Calculated properties

At the r2SCAN+rVV10 level, the band of the N-H stretch of hydrogen-bonded NH2 bonded to two Si (the lower in wavenumber of 2 such; one mode per cell) at the reacting site before the step N-MoF5* + N2H4 → N-MoF4(NHNH2)* + HF (earlier: MoF6 binds at N-H and loses F as HF; one surface proton had also moved) on β-Si$_3$N$_4$(0001) surface terminated with 6.0 NH$_2$ and 6.0 NH per nm² (1.5 nm² per periodic cell) (remark: such values missed their lab check in r2SCAN+rVV10; rough for a hydrogen-bonded group) shows an anharmonic wavenumber (Morse estimate) of 2693 cm-1.